[PET-OMat-S (machine-learned potential)] Nb3V3Fe2 in R3m: elastic constant C44 = 78.49 GPa, Poisson's ratio from the Hill-averaged bulk and shear moduli = 0.352, longitudinal sound velocity vl (polycrystalline) = 5.829 km/s, polycrystalline transverse sound velocity = 2.783 km/s, Debye temperature (elastic) = 383.4 K